At the r2SCAN level, ordered SrNi₂Sn₁.₅Ge₀.₅ (space group P4̄m2) shows a per-atom electron population of the occupied Ge(4s) states of 1.6, a Ge 4s-band center vs. EF (occupied states) of -8.50 eV, a per-atom electron population of the occupied Ge(4p) states of 3.2 and a Ge 4p-band center vs. EF (occupied states) of -2.89 eV.

At the r2SCAN level, YP₇ (space group P2₁/c) shows a formation energy relative to the convex hull of 49 meV/atom, a cohesion energy of 3.92 eV/atom and a calculated density of 3.30 g/cm³.

According to HSE06, RbBiO₃ (space group R3̄) has a calculated band-gap energy of 2.54 eV.

At the r2SCAN level, Ta₃V₈Au (space group P3m1) shows a per-atom electron population of the occupied Ta(5d) states of 4.0, a Ta 5d-band center vs. EF (occupied states) of -1.83 eV, a per-atom electron population of the occupied V(3d) states of 4.0, a V 3d-band center vs. EF (occupied states) of -1.55 eV, a per-atom electron population of the occupied Au(5d) states of 9.4 and an Au 5d-band center vs. EF (occupied states) of -5.47 eV.

At the r2SCAN+rVV10 shifted to the HSE06 gap level, Rb₂TlVSe₄ (space group I4̄2m) shows a calculated energy difference ΔE (absorption onset minus band gap) of 0.14 eV, an absorption threshold for vertical transitions at α = 10 μm⁻¹ of 2.52 eV, a direct absorption coefficient at 589 nm of 0.00 per μm and an ideal solar cell efficiency for a 0.5 μm thick absorber with direct absorption only of 14.2 %.

At the r2SCAN+rVV10 level, Mn₂VSe₃ (space group P2₁/m) shows a shear modulus G of 16.3 GPa, a Young's modulus of 40.8 GPa, a Poisson ratio of 0.25, a calculated density of 5.15 g/cm³, a bulk modulus B of 23.2 GPa and a universal anisotropy factor AU of 2.0.

According to r2SCAN+rVV10, Y3SbTe2 (space group Immm) has a colour parameter L* of 54, a color coordinate a* of -3, a yellowness (b*) of -8 and a C* (CIELAB color) of 9.

At the r2SCAN level, NiPdGe₂ (space group Pmn2₁) shows a density of states at the Fermi level of 0.28 per eV per atom.